[evGW0@r2SCAN] Al1 Ga1 Mg1 O4 (space group Imma): calculated band gap = 6.75 eV
[DFT-r2SCAN] Ni4 Sc2 Si4 Zr1 (space group Immm): unit-cell edge length a = 3.821 Å, b-axis lattice constant = 6.409 Å, c = 12.61 Å
[DFT-PBEsol] α-uranyl oxide (10-10) (space group P-3m1), 19.5-Å-thick slab: E_vac − E_VBM = 7.39 eV
[GAM] Fe1 Sb1 Zr1 (11-20) (space group P6_3mc), 10.8-Å-thick slab: work function φ = 3.82 eV
[DFT-HSE06] Au4 Ba1 La1 (100) (space group I-4m2), 8.4-Å-thick slab: work function φ = 3.04 eV
[DFT-PBEsol] C4 N3 O1 Ti8 (space group R-3m), B at the C position (site 1 of 2), 1 of 8 replaced: substitution energy E_sub = 1.15 eV
[r2SCAN+SOC] UFeC2 (space group P4/nmm), Lu substituting for U, 1 in 8: DOS near E_F (about ±0.4 eV) = 1.017 states/eV per atom
[DFT-r2SCAN] Al1 Ga6 La1 (space group P4/mmm), Tl at the Al position, 1 of 4 replaced: unit-cell edge length a = 4.708 Å, c = 7.360 Å, average distance from the impurity site to the 8 nearest atoms = 2.805 Å, relative change in volume per atom = 2.161 %